{"compound": "GaAs (gallium arsenide)", "system": "(1 1 0) facet, 8.0-Å-thick slab", "method": "PET-OMAD-S (machine-learned potential)", "surface energy [J/m2]": 0.64, "measured": "surface energy = 0.73 J/m² (single crystal, (110) face, indentation bend fracture)"}
{"compound": "monoclinic CuAl", "space_group": "C2/m, no. 12", "system": "(1 0 0) facet, 7.6-Å-thick slab", "method": "r²SCAN+D3(BJ)", "remark": "doubtful: it includes the strain energy of another functional's geometry", "surface energy [J/m2]": 1.78}
{"compound": "orthorhombic Ta2CN", "space_group": "Imm2, no. 44", "system": "(1 0 0) facet, 4.5-Å-thick slab", "method": "PET-MAD-S 1.6 (machine-learned potential)", "surface energy [J/m2]": 3.37}
{"compound": "CuPt-ordered In2PAs", "system": "(11-20) facet, 4.2-Å-thick slab", "method": "PW91", "remark": "doubtful: it includes the strain energy of another functional's geometry", "surface energy [J/m2]": 0.41}
{"compound": "monoclinic HfZrO4 (HZO)", "space_group": "P21, no. 4", "system": "(0 0 1) facet, 5.2-Å-thick slab", "method": "PBE", "remark": "doubtful: it includes the strain energy of another functional's geometry", "surface energy [J/m2]": 2.48}
{"compound": "orthorhombic TiGeSi", "space_group": "Fdd2, no. 43", "system": "(1 0 0) facet, 6.2-Å-thick slab", "method": "SevenNet-0 (machine-learned potential)", "surface energy [J/m2]": 1.33}
{"compound": "ScGaN2", "space_group": "P3m1", "system": "(11-20) surface, 10.1 Å film", "method": "PBE", "remark": "doubtful: it includes the strain energy of another functional's geometry", "surface energy [J/m2]": 1.38}
{"compound": "rocksalt thorium mononitride", "system": "(0 0 1) facet, 7.7-Å-thick slab", "method": "MACE-MPA-0 (machine-learned potential)", "surface energy [J/m2]": 1.11}
{"compound": "orthorhombic TiSi (titanium monosilicide)", "space_group": "Cmmm, no. 65", "system": "(1 0 0) facet, 9.1-Å-thick slab", "method": "PBE", "surface energy [J/m2]": 1.60}
{"compound": "wurtzite AlSb", "space_group": "P63mc", "system": "(10-10) surface, 3.8 Å film", "method": "PBEsol", "surface energy [J/m2]": 0.50}
{"compound": "orthorhombic CaSrH4", "space_group": "Pmc21, no. 26", "system": "(0 1 0) facet, 6.9-Å-thick slab", "method": "LDA", "remark": "doubtful: it includes the strain energy of another functional's geometry", "surface energy [J/m2]": 0.78}
{"compound": "trigonal AlGa2As3", "space_group": "P3m1, no. 156", "system": "(11-20) facet, 8.0-Å-thick slab", "method": "LDA", "remark": "doubtful: it includes the strain energy of another functional's geometry", "surface energy [J/m2]": 0.83}
{"compound": "FeCo2Ni", "space_group": "P4/mmm", "system": "(110) surface, 6.9 Å film", "method": "MEAM (force field)", "surface energy [J/m2]": 2.20}
{"compound": "Ru (ruthenium)", "system": "(10-10) facet, 7.0-Å-thick slab", "method": "AM05", "remark": "doubtful: it includes the strain energy of another functional's geometry", "surface energy [J/m2]": 3.52}
{"compound": "Al3Ag", "space_group": "Pm-3m", "system": "(111) surface, 4.7 Å film", "method": "EAM (force field)", "surface energy [J/m2]": 0.97}
{"compound": "rutile-type ruthenium dioxide", "system": "(0 0 1) facet, 6.2-Å-thick slab", "method": "PBEsol", "remark": "doubtful: it includes the strain energy of another functional's geometry", "surface energy [J/m2]": 1.88}
{"compound": "tetragonal GaInSe2", "space_group": "P4/mmm, no. 123", "system": "(1 1 0) facet, 5.7-Å-thick slab", "method": "PBE", "remark": "doubtful: it includes the strain energy of another functional's geometry", "surface energy [J/m2]": 0.08}
{"compound": "Sc4AlInN6", "space_group": "Cmmm", "system": "(010) surface, 6.7 Å film", "method": "PBE", "surface energy [J/m2]": 0.97}
{"compound": "rhombohedral Al3GaInAs5", "space_group": "R3m, no. 160", "system": "(11-20) facet, 4.1-Å-thick slab", "method": "PW91", "remark": "doubtful: it includes the strain energy of another functional's geometry", "surface energy [J/m2]": 0.51}
{"compound": "trigonal BiBe2I", "space_group": "P3m1, no. 156", "system": "(11-20) facet, 4.1-Å-thick slab", "method": "PET-OMat-S (machine-learned potential)", "remark": "doubtful: the cells may differ in a second way, such as a distortion that only some of them made, so their differences needn't come from the stated change", "surface energy [J/m2]": 0.08}
{"compound": "orthorhombic Al3AsSb2", "space_group": "Imm2, no. 44", "system": "(0 1 0) facet, 12.7-Å-thick slab", "method": "r²SCAN", "surface energy [J/m2]": 0.65}
{"compound": "monoclinic ZrTiO4 (zirconium titanate)", "space_group": "C2/m, no. 12", "system": "(0 0 1) facet, 6.5-Å-thick slab", "method": "AM05", "remark": "doubtful: it includes the strain energy of another functional's geometry", "surface energy [J/m2]": 1.11}
{"compound": "tetragonal LiBaTeF", "space_group": "P4/nmm, no. 129", "system": "(1 0 0) facet, 6.7-Å-thick slab", "method": "SevenNet-l3i5+D3(BJ) (machine-learned potential)", "surface energy [J/m2]": 0.70}
{"compound": "orthorhombic Zr2SiGe", "space_group": "Pmn21, no. 31", "system": "(1 0 0) facet, 3.8-Å-thick slab", "method": "PET-MAD-S 1.6 (machine-learned potential)", "surface energy [J/m2]": 1.75}
{"compound": "hexagonal Ni2SbAs", "space_group": "P-6m2, no. 187", "system": "(11-20) facet, 7.5-Å-thick slab", "method": "LDA", "remark": "doubtful: it includes the strain energy of another functional's geometry", "surface energy [J/m2]": 1.24}
{"compound": "CoPd", "space_group": "P-6m2", "system": "(11-20) surface, 7.9 Å film", "method": "PBEsol", "surface energy [J/m2]": 2.11}
{"compound": "monoclinic hafnium oxide", "system": "(0 0 1) facet, 10.3-Å-thick slab", "method": "PBEsol", "surface energy [J/m2]": 1.70}
{"compound": "cubic CdO (cadmium oxide)", "space_group": "F-43m, no. 216", "system": "(1 1 0) facet, 10.9-Å-thick slab", "method": "r²SCAN+D4", "remark": "doubtful: it includes the strain energy of another functional's geometry", "surface energy [J/m2]": 0.97, "measured": "CdO (Fm-3m): mean surface energy = 0.5 J/m² (rough surface enthalpy from heat of dissolution of powder, heat of solution calorimetry)"}
{"compound": "rhombohedral CuAgLi4Sb2", "space_group": "R3m, no. 160", "system": "(11-20) facet, 9.2-Å-thick slab", "method": "PBE", "surface energy [J/m2]": 0.45}
{"compound": "tetragonal SnPb4S3Te2", "space_group": "I4mm, no. 107", "system": "(0 1 0) facet, 12.5-Å-thick slab", "method": "r²SCAN", "surface energy [J/m2]": 0.07}
{"compound": "Co", "space_group": "Fm-3m", "system": "(001) surface, 15.6 Å film", "method": "PBEsol", "surface energy [J/m2]": 2.92, "measured": "Co (Fm-3m): mean surface energy = 2.282 J/m² (high temperature, near melting point)"}
{"compound": "monoclinic Cu3Pt", "space_group": "P2/m, no. 10", "system": "(1 0 0) facet, 4.2-Å-thick slab", "method": "MACE-MPA-0 (machine-learned potential)", "surface energy [J/m2]": 1.64}